{"formula": "orthorhombic bismuth aluminum selenide (BiAlSe₃)", "sg": "Cmc2₁", "xc": "G0W0 from r2SCAN (with r2SCAN's spin-orbit coupling added)", "computed lowest direct energy gap at the G0W0 level including spin–orbit interaction [eV]": 2.12, "lowest direct bandgap relative to the fundamental bandgap (one-shot GW with spin-orbit interaction) [eV]": 0.20}
{"formula": "orthorhombic lead sulfide (PbS₃)", "sg": "Aea2", "xc": "G0W0 from r2SCAN (with r2SCAN's spin-orbit coupling added)", "computed lowest direct energy gap at the G0W0 level including spin–orbit interaction [eV]": 1.82, "lowest direct bandgap relative to the fundamental bandgap (one-shot GW with spin-orbit interaction) [eV]": 0.29}
{"formula": "orthorhombic Al₄As₂O₉", "sg": "Pbam", "xc": "G0W0 from r2SCAN (with r2SCAN's spin-orbit coupling added)", "computed lowest direct energy gap at the G0W0 level including spin–orbit interaction [eV]": 6.55, "lowest direct bandgap relative to the fundamental bandgap (one-shot GW with spin-orbit interaction) [eV]": 0.09}
{"formula": "trigonal K₂Pb₂Ge₂O₇", "sg": "P-3", "xc": "G0W0 from r2SCAN (with r2SCAN's spin-orbit coupling added)", "computed lowest direct energy gap at the G0W0 level including spin–orbit interaction [eV]": 5.23, "lowest direct bandgap relative to the fundamental bandgap (one-shot GW with spin-orbit interaction) [eV]": 0.23}
{"formula": "rhombohedral strontium aluminum oxide (Sr₃Al₂O₆)", "sg": "R-3", "xc": "G0W0 from r2SCAN (with r2SCAN's spin-orbit coupling added)", "computed lowest direct energy gap at the G0W0 level including spin–orbit interaction [eV]": 5.99, "lowest direct bandgap relative to the fundamental bandgap (one-shot GW with spin-orbit interaction) [eV]": 0.03}
{"formula": "Li2In2GeSe6", "sg": "Cc", "xc": "G0W0 from r2SCAN (with r2SCAN's spin-orbit coupling added)", "computed lowest direct energy gap at the G0W0 level including spin–orbit interaction [eV]": 2.64, "lowest direct bandgap relative to the fundamental bandgap (one-shot GW with spin-orbit interaction) [eV]": 0.00}
{"formula": "orthorhombic gallium molybdenum oxide (Ga₂MoO₆)", "sg": "Pbcn", "xc": "G0W0 from r2SCAN (with r2SCAN's spin-orbit coupling added)", "computed lowest direct energy gap at the G0W0 level including spin–orbit interaction [eV]": 3.25, "lowest direct bandgap relative to the fundamental bandgap (one-shot GW with spin-orbit interaction) [eV]": 0.00}
{"formula": "cubic spinel ZnGa₂O₄", "xc": "G0W0 from r2SCAN (with r2SCAN's spin-orbit coupling added)", "computed lowest direct energy gap at the G0W0 level including spin–orbit interaction [eV]": 5.25, "lowest direct bandgap relative to the fundamental bandgap (one-shot GW with spin-orbit interaction) [eV]": 0.25}
{"formula": "osarsite (OsAsS)", "sg": "P2₁/c", "xc": "G0W0 from r2SCAN (with r2SCAN's spin-orbit coupling added)", "computed lowest direct energy gap at the G0W0 level including spin–orbit interaction [eV]": 1.74, "lowest direct bandgap relative to the fundamental bandgap (one-shot GW with spin-orbit interaction) [eV]": 0.27}
{"formula": "orthorhombic Li₂HfSe₂S", "sg": "Immm", "xc": "G0W0 from r2SCAN (with r2SCAN's spin-orbit coupling added)", "computed lowest direct energy gap at the G0W0 level including spin–orbit interaction [eV]": 2.34, "lowest direct bandgap relative to the fundamental bandgap (one-shot GW with spin-orbit interaction) [eV]": 0.45}
{"formula": "monoclinic magnesium niobium nitride (Mg₂NbN₃)", "sg": "P2₁/c", "xc": "G0W0 from r2SCAN (with r2SCAN's spin-orbit coupling added)", "computed lowest direct energy gap at the G0W0 level including spin–orbit interaction [eV]": 2.52, "lowest direct bandgap relative to the fundamental bandgap (one-shot GW with spin-orbit interaction) [eV]": 0.08}
{"formula": "pyrite-type ZnSe₂", "xc": "G0W0 from r2SCAN (with r2SCAN's spin-orbit coupling added)", "computed lowest direct energy gap at the G0W0 level including spin–orbit interaction [eV]": 2.02, "lowest direct bandgap relative to the fundamental bandgap (one-shot GW with spin-orbit interaction) [eV]": 0.30}
{"formula": "4H-SiC", "sg": "P63mc", "xc": "G0W0 from r2SCAN", "computed lowest direct energy gap at the G0W0 level including spin–orbit interaction [eV]": 4.70, "lowest direct bandgap relative to the fundamental bandgap (one-shot GW with spin-orbit interaction) [eV]": 1.24}
{"formula": "KCaBr3", "sg": "Pnma", "xc": "G0W0 from r2SCAN (with r2SCAN's spin-orbit coupling added)", "computed lowest direct energy gap at the G0W0 level including spin–orbit interaction [eV]": 7.39, "lowest direct bandgap relative to the fundamental bandgap (one-shot GW with spin-orbit interaction) [eV]": 0.00}
{"formula": "PtGeS", "sg": "Pca21", "xc": "G0W0 from r2SCAN (with r2SCAN's spin-orbit coupling added)", "computed lowest direct energy gap at the G0W0 level including spin–orbit interaction [eV]": 1.99, "lowest direct bandgap relative to the fundamental bandgap (one-shot GW with spin-orbit interaction) [eV]": 0.56}
{"formula": "monoclinic cadmium zinc selenide (CdZn₂Se₃)", "sg": "Cc", "xc": "G0W0 from r2SCAN (with r2SCAN's spin-orbit coupling added)", "computed lowest direct energy gap at the G0W0 level including spin–orbit interaction [eV]": 2.13, "lowest direct bandgap relative to the fundamental bandgap (one-shot GW with spin-orbit interaction) [eV]": 0.00}